formula & symmetry & functional & result \\
\hline
Li2LaCeS4 & P2/m & r²SCAN shifted to the HSE06 gap & calculated onset above band gap 0.14 eV; onset of direct absorption at 10 per μm 5.14 eV; direct absorption at 589 nm 0.00 per μm; efficiency of an ideal solar cell 0.5 μm thick by direct absorption 5.5 % \\
BaAg2Bi2O6 & C2/m & HSE06 & calculated band gap with spin-orbit coupling 0.00 eV \\
BiTeO4 & C2/c & r2SCAN & formation energy -1.09 eV/atom \\
Dy2OSeF2 & P63/m & r2SCAN & nearest neighbours (Dy–O) 2.25 Å; nearest neighbours (Dy–F) 2.34 Å; nearest neighbours (Dy–Se) 3.01 Å \\
La3SnO3 & C2/m & HSE06 & calculated band gap 0.00 eV \\
Na2BaPuBr8 & P2/m & HSE06 & calculated band gap 1.05 eV \\
LaPtAgSn2 & P4/nmm & r2SCAN & states at the Fermi level 0.35 per eV per atom \\
Nb3VRu4 & P4/mmm & r2SCAN & interband ε2 (3 eV) 30; interband ε2 (5 eV) 15 \\
Mn3Cr3Ti2O16 & P1 & r²SCAN+U & other spins edge below the valence band top 0.88 eV; other spins edge above the conduction band bottom 1.55 eV \\
IrPdPt3 & P-1 & r2SCAN & states at the Fermi level 1.52 per eV per atom \\
Rb4Ce3PuS8 & R-3m & r²SCAN+rVV10 & magnetic moment 0.50 μB/atom \\
RbMnOSe & Pmmn & r2SCAN & mean Bader basin volume (Rb) 27.4 Å³; mean Bader basin volume (Mn) 11.2 Å³; mean Bader basin volume (O) 14.7 Å³; mean Bader basin volume (Se) 35.3 Å³ \\